Simulation summary

Sr2Mg6Ge3 (P-62m) was studied in r2SCAN, where its volume-specific absorption cross-section σ_abs/V of a small sphere in H₂O (400–700 nm) equals 12 μm²/μm³ and its volume-specific absorption cross-section σ_abs/V of a small sphere in H₂O (700–1350 nm) equals 4.4 μm²/μm³.
tetragonal AuAgMg2 (P4/mmm, tetragonal) was studied in r2SCAN, where its volume-specific absorption cross-section σ_abs/V of a small sphere in H₂O (400–700 nm) equals 11 μm²/μm³ and its volume-specific absorption cross-section σ_abs/V of a small sphere in H₂O (700–1350 nm) equals 1.8 μm²/μm³.
orthorhombic Al5AuNiLa (Imm2, orthorhombic) was studied in r2SCAN, where its volume-specific absorption cross-section σ_abs/V of a small sphere in H₂O (400–700 nm) equals 12 μm²/μm³ and its volume-specific absorption cross-section σ_abs/V of a small sphere in H₂O (700–1350 nm) equals 4.6 μm²/μm³.
tetragonal ZnRh9Mg2 (P4/mmm, tetragonal) was studied in r2SCAN, where its volume-specific absorption cross-section σ_abs/V of a small sphere in H₂O (400–700 nm) equals 11 μm²/μm³ and its volume-specific absorption cross-section σ_abs/V of a small sphere in H₂O (700–1350 nm) equals 2.0 μm²/μm³.
Within r2SCAN, tetragonal AgZr2Ge2 (P4/mbm, tetragonal) is found to have a volume-specific absorption cross-section σ_abs/V of a small sphere in H₂O (400–700 nm) of 11 μm²/μm³ and a volume-specific absorption cross-section σ_abs/V of a small sphere in H₂O (700–1350 nm) of 5.4 μm²/μm³.
monoclinic Mo2Nb2C3 (C2/m, monoclinic) was studied in r2SCAN, where its volume-specific absorption cross-section σ_abs/V of a small sphere in H₂O (400–700 nm) equals 11 μm²/μm³ and its volume-specific absorption cross-section σ_abs/V of a small sphere in H₂O (700–1350 nm) equals 3.9 μm²/μm³.
Within r2SCAN, tetragonal Al8IrZr2 (P4/mmm, tetragonal) is found to have a volume-specific absorption cross-section σ_abs/V of a small sphere in H₂O (400–700 nm) of 15 μm²/μm³ and a volume-specific absorption cross-section σ_abs/V of a small sphere in H₂O (700–1350 nm) of 6.6 μm²/μm³.
Within r2SCAN, tetragonal SnAuBa2 (P4/mmm, tetragonal) is found to have a volume-specific absorption cross-section σ_abs/V of a small sphere in H₂O (400–700 nm) of 27 μm²/μm³ and a volume-specific absorption cross-section σ_abs/V of a small sphere in H₂O (700–1350 nm) of 8.6 μm²/μm³.
tetragonal In2VTi (P4/mmm, tetragonal) was studied in r2SCAN, where its volume-specific absorption cross-section σ_abs/V of a small sphere in H₂O (400–700 nm) equals 13 μm²/μm³ and its volume-specific absorption cross-section σ_abs/V of a small sphere in H₂O (700–1350 nm) equals 5.4 μm²/μm³.
hexagonal Ta3AgS6 (P6_3/mcm, hexagonal) was studied in r2SCAN, where its volume-specific absorption cross-section σ_abs/V of a small sphere in H₂O (400–700 nm) equals 4.5 μm²/μm³ and its volume-specific absorption cross-section σ_abs/V of a small sphere in H₂O (700–1350 nm) equals 6.8 μm²/μm³.
orthorhombic Ni5ScB2 (Immm, orthorhombic) was studied in r2SCAN, where its volume-specific absorption cross-section σ_abs/V of a small sphere in H₂O (400–700 nm) equals 16 μm²/μm³ and its volume-specific absorption cross-section σ_abs/V of a small sphere in H₂O (700–1350 nm) equals 3.7 μm²/μm³.
Within r2SCAN, cubic AlCuCoZr (F-43m, cubic) is found to have a volume-specific absorption cross-section σ_abs/V of a small sphere in H₂O (400–700 nm) of 15 μm²/μm³ and a volume-specific absorption cross-section σ_abs/V of a small sphere in H₂O (700–1350 nm) of 5.4 μm²/μm³.
Within r2SCAN+rVV10, monoclinic Nb2AgTe4 (Pm, monoclinic) is found to have a volume-specific absorption cross-section σ_abs/V of a small sphere in H₂O (400–700 nm) of 10 μm²/μm³ and a volume-specific absorption cross-section σ_abs/V of a small sphere in H₂O (700–1350 nm) of 5.1 μm²/μm³.
Within r2SCAN, orthorhombic MgScY (Cmcm, orthorhombic) is found to have a volume-specific absorption cross-section σ_abs/V of a small sphere in H₂O (400–700 nm) of 21 μm²/μm³ and a volume-specific absorption cross-section σ_abs/V of a small sphere in H₂O (700–1350 nm) of 5.9 μm²/μm³.
rhombohedral SbSe2 (R-3m, rhombohedral) was studied in r2SCAN+rVV10, where its volume-specific absorption cross-section σ_abs/V of a small sphere in H₂O (400–700 nm) equals 5.2 μm²/μm³ and its volume-specific absorption cross-section σ_abs/V of a small sphere in H₂O (700–1350 nm) equals 5.8 μm²/μm³.
Within r2SCAN, tetragonal Ga7AuBa2 (P4mm, tetragonal) is found to have a volume-specific absorption cross-section σ_abs/V of a small sphere in H₂O (400–700 nm) of 14 μm²/μm³ and a volume-specific absorption cross-section σ_abs/V of a small sphere in H₂O (700–1350 nm) of 5.6 μm²/μm³.
Within r2SCAN, rhombohedral Au4Mg2YCa (R-3m, rhombohedral) is found to have a volume-specific absorption cross-section σ_abs/V of a small sphere in H₂O (400–700 nm) of 40 μm²/μm³ and a volume-specific absorption cross-section σ_abs/V of a small sphere in H₂O (700–1350 nm) of 1.9 μm²/μm³.
Within r2SCAN, Ti6GeSb2 (P-62m) is found to have a volume-specific absorption cross-section σ_abs/V of a small sphere in H₂O (400–700 nm) of 17 μm²/μm³ and a volume-specific absorption cross-section σ_abs/V of a small sphere in H₂O (700–1350 nm) of 4.0 μm²/μm³.
tetragonal Ni2CoSc3 (P4/mmm, tetragonal) was studied in r2SCAN, where its volume-specific absorption cross-section σ_abs/V of a small sphere in H₂O (400–700 nm) equals 17 μm²/μm³ and its volume-specific absorption cross-section σ_abs/V of a small sphere in H₂O (700–1350 nm) equals 9.1 μm²/μm³.
trigonal ScNiS2 (P3m1, trigonal) was studied in r2SCAN, where its volume-specific absorption cross-section σ_abs/V of a small sphere in H₂O (400–700 nm) equals 14 μm²/μm³ and its volume-specific absorption cross-section σ_abs/V of a small sphere in H₂O (700–1350 nm) equals 9.3 μm²/μm³.
tetragonal Al3AuCa (I4mm, tetragonal) was studied in r2SCAN, where its volume-specific absorption cross-section σ_abs/V of a small sphere in H₂O (400–700 nm) equals 13 μm²/μm³ and its volume-specific absorption cross-section σ_abs/V of a small sphere in H₂O (700–1350 nm) equals 6.2 μm²/μm³.
Within r2SCAN, orthorhombic Al2MgLa8 (Immm, orthorhombic) is found to have a volume-specific absorption cross-section σ_abs/V of a small sphere in H₂O (400–700 nm) of 16 μm²/μm³ and a volume-specific absorption cross-section σ_abs/V of a small sphere in H₂O (700–1350 nm) of 3.7 μm²/μm³.
hexagonal Ni3BaSi2 (P6_3/mmc, hexagonal) was studied in r2SCAN, where its volume-specific absorption cross-section σ_abs/V of a small sphere in H₂O (400–700 nm) equals 26 μm²/μm³ and its volume-specific absorption cross-section σ_abs/V of a small sphere in H₂O (700–1350 nm) equals 6.1 μm²/μm³.
Sc4Se2S (Cmmm) was studied in r2SCAN, where its volume-specific absorption cross-section σ_abs/V of a small sphere in H₂O (400–700 nm) equals 34 μm²/μm³ and its volume-specific absorption cross-section σ_abs/V of a small sphere in H₂O (700–1350 nm) equals 6.6 μm²/μm³.